First-principles data

titanium nitride fluoride in Pmmn, orthorhombic, Al$_{Ti}$ center; the study of a defect (r2SCAN+rVV10, against HSE06's band edges); dopant defect formation energy with E$_F$ at the centre of the gap: 2.29 eV
Pr3HoO6 in R-3, Ca on Pr's site; the study of a defect (r2SCAN, against HSE06's band edges, with one trapped carrier's self-interaction removed); dopant defect formation energy with E$_F$ at the centre of the gap: 0.08 eV
Ruddlesden-Popper Ba$_2$ZrO$_4$ in I4/mmm, tetragonal, K$_{Ba}$ center; the study of a defect (r2SCAN, against HSE06's band edges, with one trapped carrier's self-interaction removed); dopant defect formation energy with E$_F$ at the centre of the gap: -0.46 eV
10H-silicon carbide in P3m1, trigonal, B$_{Si}$ center; the study of a defect (r2SCAN, against HSE06's band edges); dopant defect formation energy with E$_F$ at the centre of the gap: 1.51 eV
cubic ruthenium tetroxide, N$_{O}$ center; the study of a defect (r2SCAN+rVV10, against HSE06's band edges, with one trapped carrier's self-interaction removed); dopant defect formation energy with E$_F$ at the centre of the gap: 2.83 eV
lead zirconate in Pbam, orthorhombic, Sc$_{Zr}$ center; the study of a defect (r2SCAN, against HSE06's band edges, with one trapped carrier's self-interaction removed); dopant defect formation energy with E$_F$ at the centre of the gap: -0.26 eV
zinc-blende beryllium sulfide in F$\bar{4}$3m, cubic, Li$_{Be}$ center; the study of a defect (r2SCAN, against HSE06's band edges, with one trapped carrier's self-interaction removed); dopant defect formation energy with E$_F$ at the centre of the gap: 0.31 eV
Zn$_8$Se$_7$S in F$\bar{4}$3m, cubic, Li$_{Zn}$ center; the study of a defect (r2SCAN, against HSE06's band edges); dopant defect formation energy with E$_F$ at the centre of the gap: -0.12 eV
Ti$_7$Sn$_3$O$_{20}$ in Cmmm, orthorhombic, Al$_{Ti}$ center; the study of a defect (r2SCAN, against HSE06's band edges, with one trapped carrier's self-interaction removed); dopant defect formation energy with E$_F$ at the centre of the gap: 0.19 eV
Cd$_2$SnSiP$_4$ in I$\bar{4}$, tetragonal, Na$_{Cd}$ center; the study of a defect (r2SCAN, against HSE06's band edges, with one trapped carrier's self-interaction removed); dopant defect formation energy with E$_F$ at the centre of the gap: 0.84 eV
wolframite-type scandium tantalate, Mg$_{Sc}$ center; the study of a defect (r2SCAN, against HSE06's band edges, with one trapped carrier's self-interaction removed); dopant defect formation energy with E$_F$ at the centre of the gap: -0.27 eV
monoclinic ZrO2 in P21/c, Sc on Zr's site; the study of a defect (r2SCAN, against HSE06's band edges); dopant defect formation energy with E$_F$ at the centre of the gap: -0.03 eV
zinc metagermanate in Pnma, orthorhombic, Li$_{Zn}$ center; the study of a defect (r2SCAN, against HSE06's band edges, with one trapped carrier's self-interaction removed); dopant defect formation energy with E$_F$ at the centre of the gap: 0.67 eV
Ra$_3$Sn$_2$S$_7$ in P2$_1$/c, monoclinic, K$_{Ra}$ center; the study of a defect (r2SCAN+rVV10, against HSE06's band edges, with one trapped carrier's self-interaction removed); dopant defect formation energy with E$_F$ at the centre of the gap: -0.01 eV